First-principles data

NbTaCN in P$\bar{3}$m1
functional: GAM
density of states within about 0.2 eV of the Fermi level: 0.512 states/eV per atom